optPBE-vdW predicts that Mo substituting for Ti in Ti3Zn3N (Fd-3m) (1 in 12) has a substitution energy of 0.90 eV.
HSE predicts that Li substituting for Cu in AuCu3 (P63/mmc) (1 in 18) has a substitution energy of -0.59 eV.
HSE gives Te_Se (next to 1 Cd and 3 Hg) in trigonal HgCd2SSe2 (#156) (1 out of 8) a substitution energy of 0.31 eV.
DFT-LDA predicts that W substituting for Mo in V3Mo (Fm-3m) (1 in 8) (remark: doubtful: it includes the strain energy of another functional's geometry) has a substitution energy of 0.07 eV.